Computed values

La2SeS3 (Pc) / r2SCAN / formation energy -2.1 eV/atom
NbP4 (C2/c) / mBEEF (remark: doubtful: it includes the strain energy of another functional's geometry) / formation energy -0.3 eV/atom
RhNi2Al3 (P4/mmm, #123), (101)-oriented surface, film thickness 13.8 Å / TM (remark: doubtful: it includes the strain energy of another functional's geometry) / surface energy per unit area 2.7 J/m^2
Pt3Pd2Zn4 (P-3m1), (11-20) surface, 4.3 Å film / HSE06 (remark: doubtful: it includes the strain energy of another functional's geometry) / surface energy per unit area 1.4 J/m^2
ZrGeO4 (I4_1/amd, #141), (110)-oriented surface, film thickness 7.1 Å / r2SCAN / electron affinity χ 3.9 eV
CrFe3Sb4 (P-3m1, #164), (10-10)-oriented surface, film thickness 3.4 Å / HSE06 / work function 4.5 eV
SrMoN3 (P1, #1), point defect Se_N (site 4 of 6), 1/18 substitution / PBEsol / calculated ε(lowest unoccupied) − ε(highest occupied) 0.000 eV
Cu2NiO3 (Pmmn, #59), (010)-oriented surface, film thickness 4.7 Å / HSE06 (remark: not the ground state; doubtful: it includes the strain energy of another functional's geometry) / surface energy per unit area 1.6 J/m^2
In5AsSb4 (Cm, #8) / HSE12s+SOC / calculated ε(lowest unoccupied) − ε(highest occupied) 0.048 eV
KNbO3 (Pm, #6), point defect La_Nb, 1/6 substitution / r2SCAN+D3(BJ) / net spin magnetic moment per cell 2 Bohr magnetons / maximum spin magnetic moment on a single atom 0.751 Bohr magnetons
Pd2Cd (P-1, #2) / r2SCAN / electronic density of states near the Fermi level (within about 0.4 eV) 0.439 states/eV per atom
Mo2Ir3Rh3 (P-6m2, #187), neutral point defect Vac_Mo (site 2 of 2), simulation box of 24 atoms / r2SCAN / electronic density of states near the Fermi level (within about 0.4 eV) 0.672 states/eV per atom
Ti3FeIr2 (P4/mmm), (101) surface, 8.4 Å film / PBEsol / surface energy per unit area 2.8 J/m^2
double perovskite Ba2MgMoO6, point defect Sb_Mg, 1/4 substitution / mBJ / net spin magnetic moment per cell 3 Bohr magnetons / maximum spin magnetic moment on a single atom 0.872 Bohr magnetons
Nb10Se3O (Amm2, #38) / HSE06+D3(BJ) / calculated electronic band gap 0.0 eV
Au2AgZn (R-3m, #166), (11-20)-oriented surface, film thickness 8.6 Å / PBEsol / work function 4.5 eV
Ti3Te (Pm-3n, #223) / PET-OMat-S (machine-learned potential) / Hill shear modulus 34.66 GPa / E_Hill 93.63 GPa / C11 180.2 GPa / C12 66.51 GPa / C44 24.61 GPa / Hill-averaged Poisson ratio 0.350
TiRhCo4 (F-43m, #216), neutral point defect Vac_Rh, simulation box of 24 atoms / PBEsol (remark: doubtful) / electronic density of states near the Fermi level (within about 0.4 eV) 1.265 states/eV per atom / spin polarization ratio near the Fermi energy -50.92 % / net spin magnetic moment per cell 23.07 Bohr magnetons / maximum spin magnetic moment on a single atom 1.530 Bohr magnetons
LaZn3Si (I4mm, #107), (100)-oriented surface, film thickness 4.2 Å / r2SCAN+SOC / electronic density of states near the Fermi level (within about 0.2 eV) 0.582 states/eV per atom
scheelite-type EuVO4 / HSE06 / net magnetic moment μ 1.0 Bohr magnetons per atom
Ru2CuAl3 (Cmmm, #65) / MACE-MPA-0 (machine-learned potential) / Hill shear modulus 103.7 GPa / E_Hill 261.0 GPa / Hill-averaged Poisson ratio 0.259 / isotropic aggregate VP 6.683 km s⁻¹ / aggregate shear-wave velocity VS 3.813 km s⁻¹ / Debye temperature ΘD from the average sound velocity 530.5 K
fluorite CaF2, point defect Cu_Ca, 1/8 substitution / r2SCAN / substitutional energy 8.2 eV
Sr2HfTiO6 (C2/m), neutral F interstitial, 30-atom cell / GAM / net spin magnetic moment per cell 1 Bohr magnetons / maximum spin magnetic moment on a single atom 0.420 Bohr magnetons
ScZr2Au6 (C2/m, #12), neutral point defect Zr_Au (next to 5 Au, 1 Sc and 4 Zr), 27-atom supercell, elemental reference states / vdW-DF-C09 (remark: doubtful: it includes the strain energy of another functional's geometry) / E_f 1.2 eV
Ga2AlAs3 (C2, #5), (100)-oriented surface, film thickness 12.0 Å / HSE06 / calculated electronic band gap 1.6 eV
Y2Sc2O (P4/mmm, #123), neutral point defect Vac_Sc (14-fold site), 30-atom supercell, elemental reference states / r2SCAN / E_f 2.8 eV
W4MoS6Te4, point defect Cl_S (site 2 of 6) in a sheet, 1/18 substitution / r2SCAN+D3(BJ)-ATM (remark: doubtful: it includes the strain energy of another functional's geometry) / substitutional energy 1.2 eV
Ir2SnPb7 (Cm) / PET-MAD-S 1.6 (machine-learned potential) / V/N 27 Å3/atom
ZnTe (Pmmn, #59), (010)-oriented surface, film thickness 13.2 Å / BEEF-vdW (remark: doubtful: it includes the strain energy of another functional's geometry) / surface energy per unit area 0.1 J/m^2 [experiment: ZnTe (F-43m): surface energy 0.56 J/m² ((110) face, fracture energy, fracture experiments)]
Sn2Ge5C (Pm, #6) / r2SCAN / V/N 23 Å3/atom
BeAs2 (P2_1/c, #14), (100)-oriented surface, film thickness 8.4 Å / PET-OMat-S (machine-learned potential) / surface energy per unit area 0.5 J/m^2
Sn4PtS5Se5 (Cm, #8), sheet, number of layers: 1 / HSE06+D3(BJ) (remark: doubtful) / electron affinity χ 4.7 eV